Computed values

## C6H2KN3O7 (space group P21/m)
r2SCAN+rVV10 results
nearest neighbours (C–H): 1.08 Å
nearest neighbours (C–O): 1.23 Å
nearest neighbours (O–N): 1.23 Å
nearest neighbours (C–C): 1.37 Å
nearest neighbours (K–O): 2.65 Å

## CaLaCuGe3 (space group Fmmm)
r²SCAN results
nearest neighbours (Cu–Ge): 2.32 Å
nearest neighbours (Ca–Ge): 3.22 Å
nearest neighbours (La–Ge): 3.26 Å